First-principles data

[r2SCAN shifted to the HSE06 gap] K4NpO5 (P-1): threshold energy for direct absorption of 1 per micrometer = 4.69 eV, computed excess of the optical onset over the energy gap = 0.70 eV, threshold energy for direct absorption of 10 per micrometer = 4.97 eV, optical absorption coefficient for vertical transitions at a wavelength of 589 nm = 0.00 per μm, theoretical maximum power conversion efficiency of a 0.5 μm thick solar cell from direct absorption = 0.0 %
[r2SCAN+rVV10 shifted to the HSE06 gap] BiIrBr6 (C2): threshold energy for direct absorption of 1 per micrometer = 2.83 eV, computed excess of the optical onset over the energy gap = 0.27 eV, threshold energy for direct absorption of 10 per micrometer = 3.94 eV, optical absorption coefficient for vertical transitions at a wavelength of 589 nm = 0.00 per μm, theoretical maximum power conversion efficiency of a 0.5 μm thick solar cell from direct absorption = 6.0 %